formula	case	theory	remark	result
Si3Ge (space group P-4m2) in which Sb replaces 2.08% of the Si atoms (7.5×10²⁰ cm⁻³)	ordered alloy, periodic array of neutral dopants, site beside 2 Si and 2 Ge, at the undoped r2SCAN lattice, a competing form, moved to the site beside 4 Si, site symmetry -42m	r2SCAN meta-GGA	not checked against measurements	energy relative to the preferred form with site symmetry mm2 0.09 eV; average bond length around Sb 2.567 Å; magnitude of the Sb off-centring from the lattice site 0.00 Å
Si3Ge (space group P-4m2) in which In replaces 2.08% of the Si atoms (7.5×10²⁰ cm⁻³)	ordered alloy, periodic array of neutral dopants, site beside 2 Si and 2 Ge, at the undoped r2SCAN lattice, a competing form, moved to the site beside 4 Si, site symmetry -42m	r2SCAN meta-GGA	not checked against measurements	energy relative to the preferred form with site symmetry mm2 0.19 eV; average bond length around In 2.522 Å; magnitude of the In off-centring from the lattice site 0.00 Å